DFT results

Q: What does r2SCAN give for an Ir atom occupying a Hf lattice site (Ir_{Hf}) in Co2HfSi2 (I4/mmm, #139) (20% Ir doping)?
A: The a-axis lattice constant is 3.700 angstrom, the c-axis lattice parameter is 9.585 angstrom, the mean dopant-site bond length (CN = 16) is 2.987 angstrom and the per-atom volume change ΔV/V0 is 0.400 %.

Task: estimate the HSE06 result for the (001) surface of KNO2 (P21/c) (6.7 Å film).
Answer: calculated direct band gap 4.798 eV

Q: What does r2SCAN give for a Ni atom occupying a Ru lattice site (Ni_{Ru}) in TaRuPd2 (P4/mmm, #123) (on 1 of 8 sublattice sites)?
A: The density of electronic states g(E) within roughly 0.4 eV on either side of the Fermi level is 0.560 states/eV per atom.

Q: What does HSE12s give for a Co atom occupying a Pt lattice site (Co_{Pt}) in Sr2PtH4 (I4/mmm, #139) (on 1 of 5 sublattice sites) (remark: doubtful: the cell isn't fully relaxed)?
A: The calculated maximum bandgap in the neighbourhood of the Fermi energy is 1.420 eV, the calculated gap between the highest occupied and lowest unoccupied levels is 0.000 eV, the total magnetic moment per cell is 1.5 μB and the highest spin moment of any atom is 1.562 μB.

Q: What does LDA give for a neutral B interstitial in LaFeSi2 (P21/m) (32-atom cell)?
A: The density of electronic states g(E) within roughly 0.4 eV on either side of the Fermi level is 0.546 states/eV per atom.

Q: What does WC give for neutral antisite Co on the Sn sublattice (Co_{Sn}) in La5CoSn (P4/mmm, #123) (28-atom supercell)?
A: The density of electronic states g(E) within roughly 0.4 eV on either side of the Fermi level is 1.314 states/eV per atom.

Q: What does LDA give for a Zn atom occupying a Ga lattice site (Zn_{Ga}) in ordered In0.5Ga0.5Sn (P4/mmm, #123) (on 1 of 8 sublattice sites) (remark: doubtful: the cells may differ in a second way, such as a distortion that only some of them made, so their differences needn't come from the stated change)?
A: The density of electronic states g(E) within roughly 0.4 eV on either side of the Fermi level is 0.454 states/eV per atom.

Q: What does PBEsol give for Sc4AgCu(110) surface (P4/mmm, #123) (thickness t = 6.9 Å)?
A: The net magnetic moment μ is 0.00 Bohr magnetons per atom.

Task: estimate the SevenNet-l3i5 (machine-learned potential) result for Zr2TaMoC4 (R3m, #160).
Answer: V/N 11.9 A^3/atom

Q: What does r2SCAN+D3(BJ) give for a 2D slab of VOBr2 (Immm, #71) (3-layer-thick film)?
A: The highest spin moment of any atom is 0.907 μB.

Task: estimate the vdW-DF-cx result for Mg6MnGa2(10-10) surface (P-62m, #189) (thickness t = 20.8 Å) (remark: not the ground state).
Answer: net magnetic moment μ 0.36 Bohr magnetons per atom

Q: What does HISS give for a Cu atom occupying a Pd lattice site (Cu_{Pd}) (site 1 of 4) in CrPd9Ag2 (P4/mmm, #123) (on 1 of 18 sublattice sites) (remark: not the ground state)?
A: The density of electronic states g(E) within roughly 0.4 eV on either side of the Fermi level is 0.364 states/eV per atom, the spin polarisation in the vicinity of the Fermi level is 23.91 %, the total magnetic moment per cell is 4.871 μB and the highest spin moment of any atom is 3.666 μB.

Task: estimate the HISS result for the (110) surface of Heusler ScPd2In (Fm-3m) (9.2 Å film).
Answer: electron work function 4.07 eV

Task: estimate the LDA+U result for a 2D slab of Ta2Cr2O11 (R-3m, #166) (1 monolayer) (remark: doubtful).
Answer: directional harmonic mean hole mass ⟨1/mh*⟩⁻¹ 1.391 mₑ

Task: estimate the DSH result for a Sn atom occupying an In lattice site (Sn_{In}) in Ba3InSe4Cl (I4/mcm, #140) (on 1 of 4 sublattice sites).
Answer: calculated maximum bandgap in the neighbourhood of the Fermi energy 1.822 eV, calculated gap between the highest occupied and lowest unoccupied levels 1.271 eV, total magnetic moment per cell 1 μB and highest spin moment of any atom 0.218 μB

Task: estimate the r2SCAN+D3(BJ)-ATM result for an As atom occupying a N lattice site (As_{N}) (site 4 of 4) in ordered Ga0.25Al0.75N (Cc, #9) (on 1 of 16 sublattice sites).
Answer: ΔE_sub 5.39 eV